Computed values

Within r²SCAN ΔSCF on r²SCAN+rVV10 geometries, a Si atom (bonded to 2 H and 2 Cl) of intact adsorbed SiH2Cl2 on AlN(0001) slab with three F adatoms per four first-layer Al atoms (surface coverage 1.00 nm⁻²) (remark: its lab check passed, but had no case like this; the slab has an unscreened polarization field; the slab's own field lowers the top's lines by roughly 0.55 eV against the substrate's; at best metastable, as a reacted form is lower; a bond of the surface opens) is found to have a Si 2p3/2 binding energy (referenced to the vacuum level of the adsorbate-free surface, calibrated to one measured line) of 108.92 eV.

a (V_N + 2F) defect near the interface of Al₂SiO₅ with the GaN(0001) substrate (1.5 Å from the Al₂SiO₅/Ga-face GaN(0001) interface (interface 1), on the GaN side) was studied in HISS (remark: one site in one model; not checked against measurements), where its binding energy relative to 2 atomic F (positive if bound), E_F = E_VBM + E_g of GaN equals 8.30 eV.